Calculated properties

Compound & Case & Method & ⟨d(Be–P)⟩ (defect Be, 3 neighbors, 64-site cell, 1 k-point) [Å] \\
\hline
zincblende InP & beryllium replacing indium paired with selenium replacing phosphorus, charge state 0, C_3v symmetry & RPBE at r²SCAN's lattice & 2.215 \\